First-principles data

Calculations on gaseous GeH3(NMe2) (name: (dimethylamino)germane) with ωB97X-D3(BJ) yield a largest H-Ge-N angle of 112 degrees.